First-principles data

formula & symmetry & case & theory & substitutional energy [eV] \\
\hline
Ta3S4 & P63/m & Se substituting for S (6-fold site), 1 in 16 & DFT (r2SCAN) & 0.86 \\